ZnGa2 (space group Fm-3m) by PET-OMat-S (machine-learned potential) => E_form 0.0 eV/atom
HfScZn2 (space group Fm-3m) by DFT-r2SCAN => E_form -0.3 eV/atom
monoclinic KSSb (space group P2₁/m) by DFT (LDA) (remark: doubtful: it includes the strain energy of another functional's geometry) => E_form -0.7 eV/atom
trigonal Nb₄S₃Se₂Te₃ (space group P3m1) by r²SCAN+rVV10 => E_form -0.9 eV/atom
tetragonal SnVZr (space group I4/mmm) by MS1 => E_form -0.4 eV/atom
PdCu7 (space group Fm-3m) by PET-OMat-S (machine-learned potential) => E_form 0.0 eV/atom
orthorhombic AlCuHg₂S₂Se₂ (space group Fmm2) by DFT-PBEsol => E_form -0.4 eV/atom
GaAlB2N4 (space group R3m) by BLYP => E_form -0.7 eV/atom
tetragonal AlAsO₈SbY (space group I-4m2) by AM05 => E_form -1.8 eV/atom
orthorhombic Au₃GaSr₂ (space group Pmm2) by DFT-r2SCAN => E_form -0.8 eV/atom
tetragonal ordered In₀.₅Ga₀.₅Sb (space group P-4m2) by TPSS (remark: doubtful: it includes the strain energy of another functional's geometry) => E_form -0.1 eV/atom
orthorhombic CaH₄Pt (space group Immm) by DFT-r2SCAN => E_form -0.6 eV/atom